r²SCAN molecular dynamics run on (100)-oriented molybdenum with 7.6 × 10¹⁴ sulfur atoms/cm² added to its bare surface, recoil ejection of MoS from the surface, outward-normal kick to the whole MoS group incl. shared ligands, 9 Mo-Mo, 3 Mo-S and 4 S-Mo bonds to the surface, Mo 1.25 Å below the highest atom, 0.79 nm² cell, 0 K, single trajectory at 10.25 eV recoil finished: kinetic energy of MoS along the surface normal at t = 14.51 fs = 8.83 eV, kinetic energy of MoS along the surface normal at t = 29.52 fs = 6.46 eV, kinetic energy of MoS along the surface normal at t = 45.95 fs = 4.92 eV, kinetic energy of MoS along the surface normal at t = 64.47 fs = 3.89 eV, kinetic energy of MoS along the surface normal at t = 86.5 fs = 2.96 eV, kinetic energy of MoS along the surface normal at t = 111.7 fs = 2.11 eV